Calculated properties

Task: estimate the DFT-LDA result for Ca2ZrS2Se2 [I4/mmm, no. 139].
Answer: electronic density of states near the Fermi level (within about 0.2 eV) 0.091 states/eV per atom